First-principles data

With PBEsol on HSE06 geometries, we obtain for a Re substitutional on Hf in monoclinic hafnium dioxide in P2_1/c (charge +2, spin 1/2, about C1 symmetry, nucleus: Re with 7 O at 1.86 to 2.20 Å, part of the defect and with the most spin) (remark: transition-metal guests' couplings missed their lab check; the orbital term is left out, and may be large) an anisotropic ¹⁸⁷Re hyperfine constant b (A∥ = a + 2b) of 226 MHz. Calculations on a Re substitutional on Ga in indium gallium zinc oxide (InGaZnO4) in P2/m (Ga and Zn ordered in rows, charge +1, spin 3/2, about C1 symmetry, nucleus: Re with 5 O at 1.92 to 2.09 Å, part of the defect and with the most spin) with PBEsol on HSE06 geometries (remark: transition-metal guests' couplings missed their lab check; the orbital term is left out, and may be large) yield an anisotropic ¹⁸⁷Re hyperfine constant b (A∥ = a + 2b) of -21.7 MHz.